Simulation summary

| formula | space group | case | method | remark | result | experimental value |
|---|---|---|---|---|---|---|
| rhombohedral titanium tantalum niobium carbide (TiTaNb2C3) | No. 160 | - | r²SCAN | - | mean atomic volume 12.1 Å^3/atom | - |
| intermetallic Sr2Ag2In | - | (101) thin film, film thickness ~9 Å, plane indexed on the ordered lattice, Na replacing the outermost Sr atoms | rev-vdW-DF2 | doubtful | DOS within ~0.2 eV of EF 0.649 states/eV per atom | - |
| monoclinic osmium bismuth selenide (OsBiSe) | No. 14 | (100) surface plane, t_film = 12.0 Å | optPBE-vdW | doubtful: it includes the strain energy of another functional's geometry | specific surface energy 1.07 J/m2 | - |
| monoclinic ordered Hf0.5Zr0.5STe | No. 8 | atomically thin sheet, 1L | HSE06+D3(BJ) | - | CBM depth below vacuum 4.82 eV | - |
| Ta2V2C3 | C2/m | - | r²SCAN | - | lattice constant a 10.32 Å; cell length b 3.063 Å; unit cell dimension c 5.200 Å; calculated density 10.51 g/cm3; mean nearest-neighbour (NN) spacing 2.061 Å; lattice angle β of the conventional cell 106.1 deg | - |
| orthorhombic intermetallic TiTaPtAl3 | No. 38 | (010) surface plane, t_film = 11.6 Å | PBEsol | - | work function φ 4.28 eV | - |
| tetragonal GeHf3O8 | No. 121 | Si dopant on a Ge site, substitution level 1/4 | r²SCAN | - | substitution energy -3.14 eV | - |
| monoclinic As3Ga2In5Sb4 | No. 8 | neutral Sb-on-In antisite defect (site 5 of 5), 42 atoms per supercell | r2SCAN+D3(BJ)-ATM | doubtful | cell spin magnetic moment 0.449 μ_B; maximum spin magnetic moment on a single atom 0.111 μ_B | - |
| Ge5Si | P21 | (100) surface, 11.8 Å film, hydrogen-capped | HSE06 | - | CBM depth below vacuum 3.64 eV | - |
| tetragonal barium iridium oxide (Ba2IrO4) | No. 139 | - | r²SCAN | - | DOS within ~0.4 eV of EF 0.467 states/eV per atom | - |
| orthorhombic ordered Mg0.5Zn0.5S | No. 26 | (010) surface plane, t_film = 13.5 Å | r²SCAN | - | CBM depth below vacuum 3.02 eV | - |
| aragonite (calcium carbonate) | - | (001) surface plane, t_film = 7.9 Å | HSE06 | - | specific surface energy 0.62 J/m2 | CaCO3 (R-3c): surface energy = 0.23 J/m² (experimental) |
| monoclinic iridium antimonide (IrSb2) | No. 14 | - | r²SCAN | - | min. internuclear distance 2.614 Å | - |
| orthorhombic AsSc5Si2 | No. 69 | neutral missing Sc atom (14-fold site), 32 atoms per supercell | r²SCAN | - | average outward displacement of the defect's nearest neighbors -0.035 Å; maximum atomic displacement in the host lattice 0.147 Å | - |
| MgCdTaPd9 | I4/mmm | - | r²SCAN | - | DOS within ~0.4 eV of EF 0.646 states/eV per atom; ΔE_mix vs. P4/mmm Mg2TaPd9 and P4/mmm Cd2TaPd9 2.638 meV/atom | - |
| rhombohedral CNTiV | No. 160 | - | r²SCAN | - | DOS within ~0.4 eV of EF 0.498 states/eV per atom | - |
| orthorhombic lead tin telluride (PbSn2Te3) | No. 71 | (010) surface plane, t_film = 15.9 Å | rev-vdW-DF2 | doubtful: it includes the strain energy of another functional's geometry | specific surface energy 0.34 J/m2 | - |
| rhombohedral tantalum niobium tungsten carbide (TaNb2WC4) | No. 160 | - | r2SCAN+SOC | - | DOS within ~0.2 eV of EF 0.337 states/eV per atom | - |
| Nb4Mo5 | I4/mmm | Zr substituting for Nb, 1 in 12 | HSE06 | - | substitution energy 0.62 eV | - |
| orthorhombic ordered SnSi1.5Ge0.5C2 | No. 44 | (010) surface plane, t_film = 3.4 Å | HSE06 | doubtful: it includes the strain energy of another functional's geometry | specific surface energy 0.76 J/m2 | - |
| rhombohedral Au3KLiNaP2 | No. 160 | - | r²SCAN | - | hole effective mass mh* harmonically averaged over directions 0.227 m0; maximum zone-centre phonon frequency ω_max of the modelled cell 368.4 1/cm | - |
| zinc-blende HgSe | F-43m | - | r²SCAN | - | lattice constant a 6.183 Å; calculated density 7.855 g/cm3; mean nearest-neighbour (NN) spacing 2.677 Å; mean interatomic distance between mercury and its 4 nearest neighbouring atoms 2.677 Å | a = 6.084 Å (cubic), density = 8.239 g/cm³ (tiemannite, X-ray) |
| monoclinic magnesium beryllium sulfide (MgBe2S3) | No. 9 | (010) surface plane, t_film = 5.5 Å | PBEsol | - | specific surface energy 0.68 J/m2 | - |
| BaGe7P12 | R-3 | As substituting for P (site 1 of 2), 1 in 24 | PBEsol | - | substitution energy 0.12 eV | - |
| rhombohedral intermetallic Sc3HfPd4 | No. 166 | - | SevenNet-0 (machine-learned potential) | - | compression modulus 117 GPa | - |
| tetragonal GaSiTe4 | No. 82 | Ge dopant on a Ga site, substitution level 1/8 | r²SCAN | - | DOS within ~0.4 eV of EF 0.599 states/eV per atom | - |
| monoclinic CMo4N7Zr4 | No. 6 | - | r²SCAN | - | DOS within ~0.4 eV of EF 0.394 states/eV per atom | - |
| monoclinic Al2In2N3P | No. 6 | As dopant on a N site (site 1 of 3), substitution level 1/12 | HISS | - | DOS within ~0.4 eV of EF 0.005 states/eV per atom | - |
| cubic intermetallic SrPd4In | No. 216 | K dopant on a Sr site, x_K = 12.5% | WC | - | DOS within ~0.4 eV of EF 0.462 states/eV per atom | - |
| rhombohedral hafnium vanadium sulfide (Hf2VS6) | No. 148 | - | HISS | doubtful: the run may have ended in a false, metastable or unconverged electronic or spin state | maximum spin magnetic moment on a single atom 1.696 μ_B | - |
| rhombohedral intermetallic MnFe2Ni | No. 166 | (11-20) surface plane, t_film = 7.3 Å | r²SCAN | - | DOS within ~0.2 eV of EF 0.760 states/eV per atom; spin polarization ratio near the Fermi energy -56.69 %; maximum spin magnetic moment on a single atom 4.161 μ_B | - |
| trigonal tantalum niobium carbide (Ta4Nb2C3) | No. 157 | neutral N interstitial, 27-atom supercell, elemental reference states | r2SCAN+SOC | doubtful: it includes the strain energy of another functional's geometry | E_form -1.69 eV | - |